Crystal  Case  Method  Remark  Zero-point-corrected log10 of the reverse reaction rate in s⁻¹ at 125 °C  Zero-point-corrected log10 of the reverse reaction rate in s⁻¹ at 400 °C
oxygen vacancy near the interface of silicon (001) with SiO2  5.9 Å into the amorphous SiO2 from interface 1, total charge 0, reaction: Si-Si + a free H atom → Si• + H-Si, or a bridge of H  r2SCAN + transition-state theory with a kT/h prefactor  one path at one site in one model; more than one step, with one saddle converged; r2SCAN's zero-point terms may not suit the hybrids; not checked against measurements  2.4  6.9